First-principles data

According to PBE+D3(BJ), hexagonal MoSe4Ta in #187 has a density of 7.980 g/cm³, a mean distance to the nearest neighbour of 2.562 Å, a lattice constant a of 3.354 Å, a lattice constant c of 12.66 Å and a mean distance from the Ta site to its 6 nearest neighbours of 2.581 Å.
According to DFT (r2SCAN), cubic aluminum nitride (AlN) in #216 (uniaxial strain ε = -1% along [001]) has a lowest optical phonon at the zone centre (negative if imaginary) of 662.0 cm⁻¹, a mean electronic relative permittivity of 4.253, a long-wavelength refractive index (mean over directions) of 2.062 and a birefringence (extraordinary less ordinary index) of 0.002. As measured, unstrained AlN (wurtzite, P63mc) has a refractive index of 2.2 (300 K). As measured, unstrained AlN (zinc blende, F-43m) has an electronic permittivity of 4.2.
According to GW (G0W0@PBEsol), wurtzite silicon carbide has a theoretical band gap of 3.2 eV. As measured, SiC (P63mc) has a band gap of 3.2 eV (2H).
According to hybrid DFT (HSE06), trigonal S2Te2VW in #156 has a net moment of 0.2 μB per atom.
According to MACE-MPA-0 (machine-learned potential), Pb2TiSnO6 in I4mm has a volume of 14 Å³ per atom.
According to HSE06@PBE, tetragonal BrClInNa in #99 has a theoretical band gap of 2.8 eV.
At the DFT (r2SCAN) level, cubic CLuRu3 in #221 (ε_biax = +1.2% in the (110) plane) shows a volume of 14 Å³ per atom.
According to PBE+D3(BJ), orthorhombic B3GaN2P2 in #44 (remark: without LO-TO splitting) has a top optical phonon of 1208 cm⁻¹.
At the DFT (PBEsol) level, monoclinic O6Si2Sn in #5 (ε_biax = -1.2% in the (100) plane) (remark: doubtful) shows a hole mass (harmonic mean over directions) of 2.857 m_e.
According to Stillinger-Weber (force field), trigonal Cd5S5SeZn in #157 has a shear modulus (Hill average) of 39.61 GPa, a Young's modulus (Hill average) of 98.43 GPa, an elastic constant C11 of 118.1 GPa, an elastic constant C12 of 39.18 GPa, an elastic constant C13 of 33.79 GPa and an elastic constant C33 of 124.0 GPa.
At the PET-OMat-S (machine-learned potential) level, CoPd2Ni3 in Amm2 (-1.2% biaxial strain in the (001) plane) shows an energy relative to the unstrained cell of 2.265 meV/atom and a mean in-plane stress, positive in tension of -2.542 GPa.
According to PET-MAD-S 1.6 (machine-learned potential), NaBeAs in F-43m has a shear modulus (Hill average) of 29.59 GPa, a Young's modulus (Hill average) of 76.64 GPa, an energy relative to the P63/mmc structure of 317.6 meV/atom, a Poisson's ratio (Hill average) of 0.295, a longitudinal speed of sound in a polycrystal of 5.313 km/s and a transverse speed of sound in a polycrystal of 2.865 km/s.